We ran optB86b-vdW on r2SCAN geometries on Co migration by the interstitial mechanism in TiSi (space group Pnma) (axes b < c < a) (remark: not checked against measurements) and found that its energy barrier for migration parallel to [010] is 1.73 eV, its Em (3D) is 2.01 eV and its dissolution energy of Co at the rate-limiting saddle point (reference: bulk cobalt) is 3.17 eV.

We ran rev-vdW-DF2 on an ordered monolayer of the phosphonic acid C7H9O3P (R-PO(OH)2 → RPO3H* + H*, R = benzyl, H* on a surface anion) on clean rutile TiO₂ (110) surface (surface density 5.23 molecules per nm², 2 in each cell) (remark: this kind of calculation missed its lab check; sensitive to the slab's thickness; not every molecule is bonded to the surface; protons moved, so the layer isn't quite the equation's product) and found that its height of the monolayer's topmost atom above that of the uncoated surface, excluding hydrogen atoms is 8.0 Å.

We ran r2SCAN with a full core hole on an O atom (neighbours Ga at 1.87 Å (which has 4 O), Ga at 1.89 Å (4 O), Ga at 1.93 Å (4 O); 1.67 Å from the defect) at an O vacancy (charge +2; the missing O was bonded to 1 In and 2 Ga; nearest metals Ga at 2.0 Å, Ga at 2.1 Å, In at 2.2 Å, Ga at 3.3 Å and Ga at 3.5 Å) in amorphous InGaO_x (In/Ga = 1/2) (remark: such values missed their lab check; a learned potential made the glass) and found that its O K-edge XAS onset shift vs. the same atom in the defect-free structure is 0.17 eV and its shift of the intensity-weighted mean energy of the O K-edge absorption vs. the same atom with the defect absent is -0.37 eV.

We ran HISS on Al_Hf near the a-HfO₂/a-Al₂O₃ interface (2.2 Å from interface 2 in a-HfO₂, coordinated by 6 O) (remark: one site in one model; shallow levels aren't counted) and found that its most stable defect charge state with the Fermi energy at the amorphous HfO₂ valence-band edge is 1 e and its q(EF = E_CBM), a-HfO₂ is -1 e.

When the reaction Hf(py)* + 4 F* → Hf vacancy + HfF4(py)(g) (py = pyridine) at a top Hf atom (originally bonded to 6 F; already out on the surface, 6.3 Å from its lattice site) on fluorinated monoclinic HfO2(-111), with 18.3 F per nm² (in a rebuilt form of the surface, 1.31 nm² cell) is calculated with HSE06-D3(BJ)//r2SCAN+rVV10 (remark: not checked against measurements; the surface has many rebuilt forms, and lower ones may exist; the surface is metastable, as it has a lower form), the energy change on desorption of the etch product is 3.09 eV.

When vacancy-mediated migration of osmium in Ni-Al compound Ni₂Al₃ (space group P3̄m1, trigonal) (at an Al lattice site with a paired Al vacancy, rich limits bounded by the pure elements or by spontaneously forming vacancies, no competing compounds included) is calculated with PBEsol on r2SCAN geometries (remark: the same calculation in r2SCAN missed its lab check; diffusion in real samples may be far faster), the Ni-rich activation energy for diffusion via equilibrium vacancies is 3.25 eV and the Al-rich activation energy for diffusion via equilibrium vacancies is 4.28 eV.

We ran optB88-vdW//rev-vdW-DF2 on the reaction 2 Ru(Me-amd)2(CO)2(g) + 3 SiH4(g) → Ru2Si3(s) + 4 CH3NCCH2(g) + 2 C2H4(g) + 4 CO(g) + 4 H2(g) + 4 NH3(g) (Me-amd: N,N'-dimethylacetamidinate) (remark: this method missed its lab check, putting depositions too far uphill) and found that its electronic contribution to the reaction energy is 6.79 eV, its Gibbs free energy of reaction at 200 °C and 1 bar partial pressure of each gas is -2.88 eV, its Gibbs free energy of reaction at 300 °C and 1 bar partial pressure of each gas is -4.74 eV and its Gibbs free energy of reaction at 400 °C and 1 bar partial pressure of each gas is -6.61 eV.

We ran r2SCAN-D4/SMD//B3LYP-D4 on the breaking of the Si-O bond in a cluster model of SiO₂, SiF₃-OSiH₃, on reaction with HF₂⁻ in the aqueous phase (with 6 extra explicit water molecules and 1 M etchant, via an associative route) (remark: this method missed its lab check) and found that its Gibbs free energy of the fourth transition state (Si-O bond cleavage) relative to the separated reactants at 25 °C is -17.2 kJ/mol and its product-complex free energy at 25 °C, referenced to the free reactants is -21.8 kJ/mol.

We ran rev-vdW-DF2 on r2SCAN+rVV10 geometries on the reaction Si-O + CH3OH → Si-OCH3 + H-O of one molecule with one Si-O bond in P-doped silica glass (PSG, atomic P/Si = 1/8, Si₃₂P₄O₇₄ supercell) (at one 1.63 Å bond selected for low transition-state and product energies, attacked Si coordinated by 4 O, leaving O by 2 Si, Si–O–Si angle 126°) (remark: not checked against measurements; the glass is a bond-switching model) and found that its energy of the molecular precursor state relative to the gas-phase molecule plus the empty glass is -0.38 eV.

When the reaction cyclo[CH₂CH₂CH₂CH₂CH]* → cyclo[CH₂CH₂CH₂CHCH]* + H* on Al-terminated D023-ZrAl₃(110) is calculated with harmonic transition-state theory on optB88-vdW//rev-vdW-DF2 (remark: the same calculation in rev-vdW-DF2 missed its lab check on barriers), the log10 k_fwd (s⁻¹) at 200 °C is 3.0, the log10 k_fwd (s⁻¹) at 300 °C is 4.7, the log10 k_fwd (s⁻¹) at 400 °C is 5.9 and the log₁₀(k_−1/s⁻¹), reverse step, per site with θ = 1 for each reacting adsorbate, T = 300 °C is 4.2.

We ran ωB97M-V/SMD//B3LYP-D4 with 12 explicit outer waters on the aqueous reduction [WO₂Cl₂(OH)₂]²⁻ + H⁺ + e⁻ → [WOCl₂(OH)₃]²⁻ (remark: the method's mean absolute error on like measurements is 0.19 V) and found that its standard electrode potential vs SHE is -0.37 V.

We ran r2SCAN with semicore states on an In atom (bonded to 6 O at 2.14 to 2.29 Å) in amorphous oxide with a metal composition of In:Ga:Zn = 1:2:1 (defect-free, melt-quenched sample 7) (remark: such values missed their lab check, which had only other elements; a learned potential made the glass) and found that its ¹¹⁵In C_Q is -150 MHz.

We ran DFT-PBEsol on diffusion of the pair of substitutional In and a vacancy on Al sites along the Σ3 (112)[1-10] symmetric tilt grain boundary in L12 Al3Sc (remark: not checked against measurements) and found that its migration activation energy Ea,m parallel to [11̄0] is 1.11 eV, its migration activation energy Ea,m parallel to [111̄] is 1.06 eV, its lowest-direction migration energy relative to bulk is 0.02 eV and its migration barrier in the easiest direction minus the bulk's, plus the segregation energy is -0.34 eV.

When tin-site aluminum in rutile SnO₂ (space group P4₂/mnm, tetragonal) (charge state 0, 1 unpaired electron, isotropic average) is calculated with HSE06 (partly with r2SCAN force constants) + T-matrix and Boltzmann transport (remark: the same calculation in r2SCAN missed its lab check; leaves out scattering by the defect's spin or reorientation), the defect concentration at which κ_latt(300 K) is 10% below its defect-free value is 2.2e+19 cm⁻³ and the defect concentration at which κ_latt(300 K) is 50% below its defect-free value is 2.8e+20 cm⁻³.

We ran ωB97M-V//ωB97X-D3(BJ) on the gas-phase protolysis Sc(Me-amd)Cp2 + CH3OH → Sc(Me-amd)(CH3O)Cp + CpH (Me-amd: N,N'-dimethylacetamidinate) (remark: this method missed its lab check on transition metals' reaction enthalpies) and found that its H(products) − H(reactants) at 298 K is 21.3 kJ/mol, its ΔGr at 1 bar and 100 °C is 12.7 kJ/mol, its ΔGr at 1 bar and 200 °C is 10.9 kJ/mol, its ΔGr at 1 bar and 300 °C is 9.2 kJ/mol and its ΔGr at 1 bar and 400 °C is 7.6 kJ/mol.

When vacancy-mediated migration of iridium in niobium silicide (NbSi₂) (space group P6₂22, hexagonal) (at a Si lattice site with a paired Si vacancy, rich limits bounded by the pure elements or by spontaneously forming vacancies, no competing compounds included) is calculated with RPBE on r2SCAN geometries (remark: the same calculation in r2SCAN missed its lab check; diffusion in real samples may be far faster), the Nb-rich activation energy for diffusion via equilibrium vacancies is 1.88 eV and the Si-rich activation energy for diffusion via equilibrium vacancies is 2.67 eV.

When the gas-phase protolysis MnCp2 + HCl → MnCpCl + CpH is calculated with ωB97X-D3(BJ), the reacting H-Cl bond distance in reactant 2 is 1.28 Å and the MBO of the reacting H–Cl bond in reactant 2 is 0.99.

We ran HISS on a substitutional B at the Si dangling-bond position (2 Si + 1 O back bonds) near HfSiO₄/Si(001) (d = 0.7 Å into Si, interface 1: upper Si(001)/HfSiO₄) (remark: one site in one model; includes a wider rearrangement of the stack; not checked against measurements) and found that its passivation reaction energy (negative if exothermic) exchanging atoms with α-rhombohedral B and Si (Fermi level at mid-gap of Si) is 1.40 eV.

We ran harmonic transition-state theory on r2SCAN+rVV10//rev-vdW-DF2 on the step HCOOH* → COOH* + H* on DMBD-precovered Ru(101̄5) (1.2 DMBD/nm²) (1.69 nm² cell, dmbd: 2,3-dimethylbutadiene) (remark: the same calculation in rev-vdW-DF2 missed its lab check on clean surfaces' barriers; any barrier to entering the layer is left out) and found that its log10 of the reactive sticking probability at 300 °C, assuming no blocking by the layer is 0.0.

When solid Dy(C11H24N3)(C5H5)2 (C11H24N3 has SMILES CC(C)[N-]C(=NC(C)(C)C)NC(C)C) (molecular crystal, space group Pbca, 8 formula units per primitive cell) is calculated with r2SCAN+rVV10//rev-vdW-DF2 (remark: the same calculation in rev-vdW-DF2 missed its lab check on differences between like compounds), the E_sub (no ZPE or thermal corrections) is 143.2 kJ/mol and the latent heat of sublimation at 298 K, estimated by subtracting 2RT from the static energy is 138.2 kJ/mol.

When γ-InSe (R3m) with 3.12 at.% of the In sublattice occupied by Si (5.3×10^20 cm^-3) (no SOC, bulk layered, periodic neutral dopants at the undoped r2SCAN+rVV10 lattice constants, 3m site beside 3 Se and 1 In, upper half of the layer in z) is calculated with HSE06 on r2SCAN+rVV10 geometries (remark: not checked against measurements; another form is close in energy, and other methods may prefer it; the sampled k-points may miss some valleys), the EF relative to the CB edge (undoped host, equal number of excess electrons, jellium countercharge) is 0.820 eV.

When gaseous AlMe2(OH2) (name: aquadimethylaluminium) is calculated with binary-encounter-Bethe (BEB) theory on G0W0 levels//ωB97X-D3(BJ) (remark: not checked against measurements), the ⟨σ_ion v⟩ for Maxwellian electrons at kT_e = 2 eV is 1.4e-15 m³/s, the ⟨σ_ion v⟩ for Maxwellian electrons at kT_e = 3 eV is 6.5e-15 m³/s, the ⟨σ_ion v⟩ for Maxwellian electrons at kT_e = 5 eV is 2.8e-14 m³/s and the ⟨σ_ion v⟩ for Maxwellian electrons at kT_e = 10 eV is 1.1e-13 m³/s.

We ran ωB97X-D3(BJ) on the gas-phase ligand exchange Ti(N(CH3)2)3Cp + Al(CH3)3 → Ti(N(CH3)2)2(CH3)Cp + Al(N(CH3)2)(CH3)2 and found that its entropy of reaction at 298 K and 1 bar is -5.4 J/(mol K) and its ZPE correction to ΔH_rxn is 3.7 kJ/mol.

When a regular near-interface C-C bond in SiO₂/polar-face 4H-SiC (model 4) (1.1 Å into the 4H-SiC from interface 1, the Si face, (0001), of 4H-SiC against SiO2, total charge 0, reaction: C-C + H2S → C-SH + H-C) is calculated with HISS (remark: one path at one site in one model; an end point may not be fully relaxed; not checked against measurements), the EIS relative to neutral site + H₂S(g) is 1.55 eV.

We ran PBEsol on HSE06 geometries on hafnium-site calcium adjacent to hafnium-site niobium in baddeleyite-type HfO₂ (charge 0, spin 1/2, about C1 symmetry, nucleus: Hf with 7 O at 2.04 to 2.25 Å, 3.79 Å from the atom with the most spin) (remark: this charge is never the stable one; the isotropic part lacks core polarization) and found that its A_iso(¹⁷⁷Hf) is -4.27 MHz and its dipolar ¹⁷⁷Hf hyperfine coupling constant T (A∥ = a_iso + 2T) is 0.01 MHz.

When arsenic-site sulfur adjacent to a vacancy on the gallium sublattice in zinc-blende GaAs (total spin moment of 1 μB in the -1 charge state and 0 μB in the -2 charge state) is calculated with DFT-HSE06 (remark: such values missed their lab check), the emission FWHM at 0 K for electron capture in charge state -1 is 0.12 eV and the full width at half maximum of the emission band at 0 K for hole capture at charge -2 is 0.10 eV.

We ran HSE06 at r2SCAN's lattice on Cl on Te's site next to P on Te's site in ZnTe (space group F-43m) (charge 0, Cs symmetry) and found that its mean bond length d_P–Zn from the defect P to its 4 nearest Zn atoms (64-atom host supercell, 1×1×1 k-mesh) is 2.325 Å and its mean bond length d_Cl–Zn from the defect Cl to its 3 nearest Zn atoms (64-atom host supercell, 1×1×1 k-mesh) is 2.592 Å.

When rock salt GaN with Mg on 25% of the cation sites and Sn on 25% of the cation sites (stress-free, one quasi-random Ga24Mg12Sn12N48 cell) is calculated with r2SCAN+rVV10 (remark: this method missed its lab check), the energy relative to the wurtzite phase is 392.3 meV per formula unit.

We ran rev-vdW-DF2 on the P in-diffusion saddle point for the Si termination of CoSi₂(111) (θ_P = 2.0 atoms/nm², between the lowest energy minima in the depth ranges 0–2.58 Å and 2.58–5.16 Å) (remark: a whole plane shifted sideways, so it may depend on the slab's size; the saddle leads to a state with a displaced host atom) and found that its vibrational wavenumber of P in the frozen host (lower of two modes normal to the path) is 284 cm^-1.

When dissociation of adsorbed Si₂H₆ into SiH₃SiH₂* and H* on the Co/Si-terminated (100) surface of CoSi at a Cp precoverage of 1.9 nm⁻² (supercell area of 1.56 nm²) is calculated with optB88-vdW//rev-vdW-DF2 (remark: the same calculation in rev-vdW-DF2 missed its lab check on clean surfaces' barriers), the activation energy of the reverse reaction from the separately adsorbed products is 0.59 eV and the transition-state level on the energy profile, with the gas-phase reactant as zero is -1.94 eV.

When polar orthorhombic (Pca21) Hf0.5Zr0.5O2 with Mg on 6.25% of the cation sites and compensating vacancies on 3.12% of the O sites ((001) film at 0% biaxial strain, one quasi-random Hf15Zr15Mg2O62 cell, uniform polarization reversal through the tetragonal structure) is calculated with DFT-r2SCAN (remark: the same calculation in r2SCAN+rVV10 missed its lab check; the tetragonal structure is distorted; real films switch at far lower fields), the intrinsic coercive field for forward switching, from the steepest slope of the energy path is 10.7 MV/cm and the intrinsic coercive field from max. dE/dP along the path, backward switching is 8.5 MV/cm.

When a surface O atom (bonded to H and Zn, and to Mg of the adsorbate; accepting an H bond from O; 0.1 Å below the adsorbate-free surface's top heavy atom) beside the adsorbed product of the step O-H* + MgCp2 → O-Mg(C5H5)* + CpH on hydroxylated wurtzite ZnO(10-10), with 3.0 terminal OH, 3.0 bridging OH and 3.0 H2O per nm² (coverage 0.75 per nm²) is calculated with HSE06 ΔSCF on r2SCAN+rVV10 geometries (remark: its lab check passed, but had no case like this; the product may have lower forms), the binding energy Eb of the oxygen 1s level with respect to the vacuum level of the surface without adsorbates (calibrated to one measured line) is 536.39 eV and the O 1s chemical shift referenced to the substrate's own O 1s line is 1.44 eV.